LuInSe2 (Cm) / PBEsol (remark: doubtful: it relaxed to a cell whose proportions differ from the given one's by over 8%) / bulk elastic modulus: 43 GPa
AgHg2Ga (R3m) / PET-MAD-S 1.6 (machine-learned potential) / lowest q = 0 optical phonon frequency ν_opt (minus sign if imaginary): 30.72 cm-1